First-principles data

DFT-LDA run on MgZn2O3 (Pm, No. 6), neutral O vacancy defect (VO) (site 2 of 6), 24-atom cell, μi = μi(pure element) (remark: doubtful: it includes the strain energy of another functional's geometry) finished: defect formation energy = 4.70 eV
PBEsol+D3(BJ) run on aluminium phosphide(001) slab (P4_2/mnm, No. 136), 3.9 Å thin film finished: electron affinity = 3.86 eV
DFT-LDA run on La2OSe2(100) slab (Cmc2_1, No. 36), 6.2 Å thin film finished: computed smallest direct gap = 1.605 eV
DFT (PBEsol) run on Pd5Ni3 (P4/mmm, No. 123) finished: density of states within about 0.4 eV of the Fermi level = 1.464 states/eV per atom, spin polarisation near the Fermi level = -52.79 %, largest spin moment on one atom = 0.904 μB